Formula; Symmetry; Theory; Result
ScK2CsF6; P2_1/c; r²SCAN; "mean Bader basin volume (Cs) 36.4 Å³; mean Bader basin volume (K) 19.9 Å³; mean Bader basin volume (Sc) 8.1 Å³; mean Bader basin volume (F) 17.4 Å³"
Ba2PdAu; P4/mmm; r²SCAN; "mean Bader basin volume (Ba) 26.8 Å³; mean Bader basin volume (Pd) 32.3 Å³; mean Bader basin volume (Au) 34.9 Å³"
Ca3Ge; P2_1/m; r²SCAN; "mean Bader basin volume (Ca) 26.0 Å³; mean Bader basin volume (Ge) 55.6 Å³"
Ga5Ge; Cmmm; r²SCAN; "mean Bader basin volume (Ga) 17.7 Å³; mean Bader basin volume (Ge) 20.1 Å³"